According to r2SCAN meta-GGA, a neutral Zn vacancy in Cu2ZnSnS4 [I-42m] (Zn-rich) has an unrelaxed defect formation energy of 2.47 eV and a change in net magnetic moment of 0.0 Bohr magnetons. According to r2SCAN meta-GGA, a neutral lithium vacancy (VLi) in ilmenite-type LiNbO3 (in the lithium-rich limit) has an unrelaxed defect formation energy of 6.37 eV. According to r2SCAN meta-GGA, a neutral silicon vacancy (VSi) in Pd6Si5 [P2_1/m, #11] (lattice site 2e, (x, y, z) = (0.06, 0.25, 0.44), at the Si-rich chemical potential) has an unrelaxed defect formation energy of 1.34 eV and a change in net magnetic moment of 0.0 Bohr magnetons. At the r2SCAN meta-GGA level, a neutral iron vacancy (VFe) in MoFe4Al3 [P4/mmm, #123] (in the iron-rich limit) shows an unrelaxed defect formation energy of 1.15 eV and a change in net magnetic moment of 3.5 Bohr magnetons. At the r2SCAN meta-GGA level, a neutral vanadium vacancy (Vac_V) in V3B2 [P4/mbm, #127] (Wyckoff position 2a at (0, 0, 0), V-rich limit) shows an unrelaxed defect formation energy of 4.07 eV and a change in net magnetic moment of 0.0 Bohr magnetons. According to r2SCAN meta-GGA, a neutral copper vacancy (VCu) in MgCu2 [P6_3/mmc, #194] (Wyckoff position 2a at (0, 0, 0), Cu-rich limit) has an unrelaxed defect formation energy of 1.00 eV and a change in net magnetic moment of 0.0 Bohr magnetons. At the r2SCAN meta-GGA level, a neutral Ti vacancy in Ti3Cu3O [Fd-3m] (Ti-rich) shows an unrelaxed defect formation energy of 2.27 eV and a change in net magnetic moment of -2.6 Bohr magnetons. According to r2SCAN meta-GGA, a neutral indium vacancy (Vac_In) in orthorhombic InVO4 (in the indium-rich limit) has an unrelaxed defect formation energy of 11.35 eV and a change in net magnetic moment of 1 Bohr magnetons.